amorphous InGaO_x (In/Ga = 1/2), O atom (of a hydroxyl; neighbours Ga at 2.08 Å (which has 5 O), Ga at 2.13 Å (5 O), In at 2.20 Å (6 O); H at 1.000 Å; 1.0 Å from the defect) at interstitial H (charge +1; as a hydroxyl; nearest metals In at 2.5 Å, In at 2.5 Å, In at 2.7 Å, Ga at 2.7 Å and Ga at 2.7 Å) by r2SCAN (remark: not checked against measurements; a learned potential made the glass; without the cell's charged background, about 0.2 eV higher per unit of positive charge; with the core hole its sign may differ) -> O 1s binding energy shift without final-state effects, relative to the O average in the defect-free film 0.50 eV, initial-state contribution to the O 1s binding energy shift, referenced to the same atom with no defect present 1.00 eV
amorphous mixed oxide of indium, gallium and zinc in the atomic proportions 5:1:6, O atom (bonded to 1 Ga and 3 Zn; 2.01 Å from the defect) at interstitial H (charge -1; as a hydroxyl; nearest metals Zn at 2.4 Å, Zn at 2.4 Å, Zn at 2.4 Å, Ga at 2.6 Å and In at 2.7 Å) by r2SCAN (remark: not checked against measurements; a learned potential made the glass; it may ionize in a larger cell; metals trap two of the electrons, and in HSE06 such forms are almost never as stable as charge +1; includes a lasting rearrangement of the glass; without the cell's charged background, about 0.2 eV higher per unit of positive charge; with the core hole its sign may differ) -> O 1s binding energy shift without final-state effects, relative to the O average in the defect-free film -0.07 eV, initial-state contribution to the O 1s binding energy shift, referenced to the same atom with no defect present 0.18 eV